La-Mg-Al compound La$_{3}$Mg$_{2}$Al in P$\bar{3}$m1
functional: DFT (r2SCAN)
average volume of lanthanum atoms by Bader partitioning: 29.9 Å^3
average volume of magnesium atoms by Bader partitioning: 26.0 Å^3
average volume of aluminum atoms by Bader partitioning: 38.0 Å^3